| formula | space group | system | functional | result |
|---|---|---|---|---|
| manganese nickel phosphide (MnNi₅P) | P4/mmm, tetragonal | Pt substituting for Ni (Pt_Ni) (11-fold site), 1 in 20 | r2SCAN meta-GGA | average DOS within approximately ±0.4 eV of the Fermi level 0.627 states/eV per atom; spin polarisation near the Fermi level 3.49 %; total spin moment ms of the cell 18.23 μ_B; largest local magnetic moment (spin contribution) 3.810 μ_B |
| MgRhPdGa | F-43m | neutral Ga-on-Pd antisite, 32-atom cell | HISS | average DOS within approximately ±0.4 eV of the Fermi level 0.340 states/eV per atom |
| Sc3GeN2 | P63/mmc | - | DFT-LDA | average DOS within approximately ±0.4 eV of the Fermi level 0.228 states/eV per atom |
| ruthenium silicide (Ru₅Si₃) | Pbam, orthorhombic | Sb substituting for Si (Sb_Si) (8-fold site), 1 in 12 | LAK | average DOS within approximately ±0.4 eV of the Fermi level 0.668 states/eV per atom |
| strontium silver gallium germanide (Sr₂AgGa₄Ge₃) | C222, orthorhombic | Al substituting for Ge (Al_Ge) (4-fold site), 1 in 9 | DFT (PBEsol) | average DOS within approximately ±0.4 eV of the Fermi level 0.305 states/eV per atom |
| platinum nickel germanide (PtNi₃Ge₂) | P4mm, tetragonal | - | r²SCAN+SOC | average DOS within approximately ±0.4 eV of the Fermi level 0.274 states/eV per atom |
| Ca2IrInN | P4/mmm | C substituting for N, 1 in 6 | DFT-LDA | average DOS within approximately ±0.4 eV of the Fermi level 0.435 states/eV per atom |
| Sc₄CBi₂ | I4/mmm, tetragonal | - | N12 | average DOS within approximately ±0.4 eV of the Fermi level 0.757 states/eV per atom |
| D022 TiAl3 | I4/mmm | Sn substituting for Ti, 1 in 9 | HSE06 hybrid DFT | average DOS within approximately ±0.4 eV of the Fermi level 0.317 states/eV per atom |
| intermetallic Sr₂RuGa | R3m, rhombohedral | neutral Sr vacancy (V_Sr) (site 1 of 2), 28-atom cell | r2SCAN meta-GGA | average DOS within approximately ±0.4 eV of the Fermi level 0.632 states/eV per atom |
| Ta₃MoS₇Se | R3m, rhombohedral | neutral Mo-on-Ta antisite (Mo_Ta) (site 2 of 3), 36-atom cell | DFT-LDA | average DOS within approximately ±0.4 eV of the Fermi level 0.506 states/eV per atom |
| cobalt aluminum silicide (CoAl₆Si₂) | P-62m, hexagonal | Ge substituting for Si (Ge_Si), 16.7% Ge | vdW-DF-C09 | average DOS within approximately ±0.4 eV of the Fermi level 0.256 states/eV per atom |